Calculated properties

[HISS] Ni2AlP (010) (space group P2_1/c, monoclinic), 8.2 Å slab (remark: doubtful: it includes the strain energy of another functional's geometry): surface energy = 1.65 J/m2
[r2SCAN+D3(BJ)-ATM] Fr2Tl3I5 (010) (space group C2/m, monoclinic), 10.1 Å slab: electron affinity = 1.58 eV
[LDA] ordered AlP0.5As0.5 (100) (space group Pca2_1, orthorhombic), 3.4 Å slab: electron affinity = 4.01 eV
[HSE06] Ag14GaGe (space group Amm2, orthorhombic): density of states within about 0.4 eV of the Fermi level = 0.246 states/eV per atom